Q: What does a fit to the RPA's screening (on r2SCAN's bands) give for Bi2Zn3S6 (space group #217)?
A: The inverse range of the screening is 1.20 Å⁻¹.